Computed values

When HfBi2SrS4O2 [No. 1] is calculated with SCAN (remark: doubtful: it includes the strain energy of another functional's geometry), the energy of mixing ΔE_mix (reference states: SrBi2HfO6 and SrBi2HfS6, both in space group R3) is -19.00 meV per atom.